{"compound": "monoclinic HfO2", "space_group": "P21/c", "system": "In on Hf's site, charge +1, spin 1, about C1 symmetry, nucleus: O with 2 Hf at 2.07 to 2.10 Å and 1 In at 2.08 Å, 2.77 Å from the atom with the most spin", "method": "PBEsol on HSE06 geometries", "remark": "a lower, rearranged state exists", "isotropic ¹⁷O hyperfine coupling a [MHz]": -3.87, "axial ¹⁷O hyperfine coupling b (A∥ = a + 2b) [MHz]": -4.83, "quadrupole coupling eQVzz/h of ¹⁷O [MHz]": -1.88, "net spin on the atom (in its Voronoi cell) [electrons]": 0.109}
{"compound": "α-quartz SiO2", "space_group": "P3221", "system": "Ir on Si's site, charge -3, spin 1, about C1 symmetry, nucleus: O with 2 Si at 1.61 Å, 3.37 Å from the atom with the most spin", "method": "DD-PBE0 on HSE06 geometries", "remark": "the ground state is unsure", "isotropic ¹⁷O hyperfine coupling a [MHz]": -4.18, "axial ¹⁷O hyperfine coupling b (A∥ = a + 2b) [MHz]": -0.76, "quadrupole coupling eQVzz/h of ¹⁷O [MHz]": -5.85, "net spin on the atom (in its Voronoi cell) [electrons]": 0.019}